| Crystal | System | Theory | Remark | Result |
|---|---|---|---|---|
| the aqueous oxidation of the Si-C bond of Si(OH)2F-CH2SiH3 (a cluster model of SiC or SiCO) by H2O2 | 3 further explicit waters, etchant at 1 mol/L, multistep oxidation | ωB97M-V/SMD//B3LYP-D4 | this method missed its lab check; probably too high, as this functional overestimates saddles with a long O-O bond | relative electronic energy of TS2 (C-O forming, Si-C breaking, O-O breaking, H transfer) vs. separated reactants 84.4 kJ mol⁻¹ |
| the aqueous cleavage of the Si-O bond of SiH(GeH3)2-OH (a cluster model of SiGe) by HF with H3O⁺ | 3 further explicit waters, etchant at 1 mol/L, its parts already together, associative path | ωB97M-V/SMD//B3LYP-D4 | this method missed its lab check; no saddle was found, so a constrained structure stands in for it | electronic energy change from the isolated reactants to transition state 2 (Si-O bond dissociation) -54.7 kJ mol⁻¹ |
| H₃O⁺-assisted cleavage of the Sn–O bond by HF in water for the Sn(OH)-OSnOH cluster model of SnO | 3 further explicit waters, etchant at 1 mol/L, its parts already together, a path on which the metal first binds the new group | ωB97M-V/SMD//B3LYP-D4 | this method missed its lab check; no saddle was found, so a constrained structure stands in for it; includes the metal's uptake of water; the metal may hold too few waters; forms with a further bridge, which can be much lower, were left out | electronic energy change from the isolated reactants to transition state 2 (Sn-O bond dissociation) -194.5 kJ mol⁻¹ |
| the aqueous cleavage of the Si-N bond of SiH(OH)2-NHSiH3 (a cluster model of silicon nitride) by H2PO4⁻ | 3 further explicit waters, etchant at 1 mol/L, associative path | ωB97M-V/SMD//B3LYP-D4 | this method missed its lab check; no saddle was found, so a constrained structure stands in for it | electronic energy change from the isolated reactants to transition state 2 (Si-N bond dissociation) -55.6 kJ mol⁻¹ |
| H₃O⁺-assisted cleavage of the Si–O bond by HF in water for the Si(GeH₃)₃-OH cluster model of SiGe | 3 further explicit waters, etchant at 1 mol/L, its parts already together, associative path | ωB97M-V/SMD//B3LYP-D4 | this method missed its lab check; no saddle was found, so a constrained structure stands in for it | electronic energy change from the isolated reactants to transition state 2 (Si-O bond dissociation) -18.9 kJ mol⁻¹ |
| F⁻ attack on the Si-Si bond of SiH₃-SiH₃ in aqueous solution (silicon cluster model) | 2 further explicit waters, etchant at 1 mol/L, associative path | ωB97M-V/SMD//B3LYP-D4 | this method missed its lab check; no saddle was found, so a constrained structure stands in for it | second-transition-state electronic energy ΔE measured from the isolated reactants (Si–Si bond scission) 24.8 kJ mol⁻¹; ΔEel(TS3, Si–O formation) vs. separated reactants 31.3 kJ mol⁻¹ |
| aqueous cleavage of the Hf-O bond of Hf(OH)₃-OZr(OH)₃ (a cluster model of doped or mixed HfO₂) by H₃PO₄ | 3 further explicit waters, etchant at 1 mol/L, a path on which the metal first binds the new group | ωB97M-V/SMD//B3LYP-D4 | this method missed its lab check; a structure keeps a stray imaginary mode; includes the metal's uptake of water; the metal may hold too few waters; forms with a further bridge, which can be much lower, were left out | electronic energy change from the isolated reactants to transition state 2 (hydrogen transfer) -192.7 kJ mol⁻¹ |